Task: estimate the r²SCAN result for V2Ru3Pt3 (Pmmm).
Answer: bare intraband plasma frequency ħω_p 4.83 eV, minimum principal-axis bare plasma energy ħω_p,min 3.96 eV, −ε′/ε″ (633 nm) 0.10, fraction of incident sunlight absorbed by an opaque specimen 30 %, T_vis of a 10 nm film 7 % and hyperbolic bandwidth 0.00 eV

Q: What does r2SCAN+rVV10 give for tetragonal BaSbSn (#129)?
A: The bare intraband plasma frequency ħω_p is 3.59 eV, the minimum principal-axis bare plasma energy ħω_p,min is 2.53 eV, the lowest plasmon energy is 10.92 eV, the fraction of incident sunlight absorbed by an opaque specimen is 59 %, the T_vis of a 10 nm film is 46 % and the hyperbolic bandwidth is 0.19 eV.

Q: What does r²SCAN give for YMgAl2 (P4/mmm)?
A: The bare intraband plasma frequency ħω_p is 5.01 eV, the minimum principal-axis bare plasma energy ħω_p,min is 4.96 eV, the lowest plasmon energy is 13.79 eV, the fraction of incident sunlight absorbed by an opaque specimen is 41 %, the T_vis of a 10 nm film is 16 % and the hyperbolic bandwidth is 0.00 eV.

Task: estimate the r²SCAN result for cubic AuMgPdZr (#216).
Answer: bare intraband plasma frequency ħω_p 5.40 eV, lowest plasmon energy 11.92 eV, −ε′/ε″ (633 nm) 0.26, fraction of incident sunlight absorbed by an opaque specimen 39 %, T_vis of a 10 nm film 41 % and absorptive part ε_2 of the interband dielectric function averaged from 800 to 2500 nm 25

Q: What does r²SCAN give for ScNi2B4 (Immm)?
A: The bare intraband plasma frequency ħω_p is 3.90 eV, the minimum principal-axis bare plasma energy ħω_p,min is 3.49 eV, the lowest plasmon energy is 20.82 eV, the −ε′/ε″ (633 nm) is 0.00, the fraction of incident sunlight absorbed by an opaque specimen is 47 % and the T_vis of a 10 nm film is 27 %.

Q: What does r²SCAN give for tetragonal Cu2GaPd (#123)?
A: The bare intraband plasma frequency ħω_p is 7.14 eV, the minimum principal-axis bare plasma energy ħω_p,min is 6.31 eV, the lowest plasmon energy is 14.98 eV, the −ε′/ε″ (633 nm) is 0.47, the fraction of incident sunlight absorbed by an opaque specimen is 30 % and the T_vis of a 10 nm film is 30 %.

Task: estimate the r²SCAN result for Hf5TaRu6 (Immm).
Answer: bare intraband plasma frequency ħω_p 4.25 eV, minimum principal-axis bare plasma energy ħω_p,min 4.12 eV, lowest plasmon energy 13.01 eV, fraction of incident sunlight absorbed by an opaque specimen 47 %, T_vis of a 10 nm film 21 % and hyperbolic bandwidth 0.00 eV

Task: estimate the r²SCAN result for orthorhombic Au2LaPd2Zn (#65).
Answer: bare intraband plasma frequency ħω_p 5.00 eV, minimum principal-axis bare plasma energy ħω_p,min 3.54 eV, lowest plasmon energy 8.84 eV, −ε′/ε″ (633 nm) 0.19, fraction of incident sunlight absorbed by an opaque specimen 38 % and T_vis of a 10 nm film 31 %

Q: What does r²SCAN give for orthorhombic AuIn2Sr2 (#38)?
A: The bare intraband plasma frequency ħω_p is 4.34 eV, the minimum principal-axis bare plasma energy ħω_p,min is 2.96 eV, the lowest plasmon energy is 10.49 eV, the −ε′/ε″ (633 nm) is 0.73, the fraction of incident sunlight absorbed by an opaque specimen is 37 % and the T_vis of a 10 nm film is 47 %.

Task: estimate the r²SCAN result for tetragonal Ge2PdSiSr (#107).
Answer: bare intraband plasma frequency ħω_p 5.45 eV, minimum principal-axis bare plasma energy ħω_p,min 4.41 eV, lowest plasmon energy 14.21 eV, −ε′/ε″ (633 nm) 0.18, fraction of incident sunlight absorbed by an opaque specimen 40 % and T_vis of a 10 nm film 36 %

Task: estimate the r²SCAN result for monoclinic Ga2Hf2Ru3 (#12).
Answer: bare intraband plasma frequency ħω_p 3.32 eV, minimum principal-axis bare plasma energy ħω_p,min 2.95 eV, lowest plasmon energy 14.50 eV, fraction of incident sunlight absorbed by an opaque specimen 50 %, T_vis of a 10 nm film 21 % and hyperbolic bandwidth 0.00 eV

Task: estimate the r²SCAN result for cubic InRhY4 (#216).
Answer: bare intraband plasma frequency ħω_p 1.14 eV, lowest plasmon energy 12.20 eV, fraction of incident sunlight absorbed by an opaque specimen 44 %, T_vis of a 10 nm film 23 % and absorptive part ε_2 of the interband dielectric function averaged from 800 to 2500 nm 40

Q: What does r²SCAN give for hexagonal AuRhZn (#194)?
A: The bare intraband plasma frequency ħω_p is 4.08 eV, the minimum principal-axis bare plasma energy ħω_p,min is 3.66 eV, the lowest plasmon energy is 12.72 eV, the −ε′/ε″ (633 nm) is 0.47, the fraction of incident sunlight absorbed by an opaque specimen is 40 % and the T_vis of a 10 nm film is 25 %.

Q: What does r²SCAN give for BaAgCd2 (Cmcm)?
A: The bare intraband plasma frequency ħω_p is 3.90 eV, the minimum principal-axis bare plasma energy ħω_p,min is 2.74 eV, the lowest plasmon energy is 7.86 eV, the −ε′/ε″ (633 nm) is 0.33, the fraction of incident sunlight absorbed by an opaque specimen is 37 % and the T_vis of a 10 nm film is 27 %.

Task: estimate the r²SCAN result for Ba2AuZn4Ge3 (P-4m2).
Answer: bare intraband plasma frequency ħω_p 3.76 eV, minimum principal-axis bare plasma energy ħω_p,min 2.40 eV, lowest plasmon energy 11.60 eV, fraction of incident sunlight absorbed by an opaque specimen 44 %, T_vis of a 10 nm film 22 % and hyperbolic bandwidth 0.00 eV

Q: What does r²SCAN give for cubic BaInSn4 (#216)?
A: The bare intraband plasma frequency ħω_p is 3.63 eV, the lowest plasmon energy is 11.92 eV, the −ε′/ε″ (633 nm) is 0.92, the fraction of incident sunlight absorbed by an opaque specimen is 22 %, the T_vis of a 10 nm film is 17 % and the absorptive part ε_2 of the interband dielectric function averaged from 800 to 2500 nm is 90.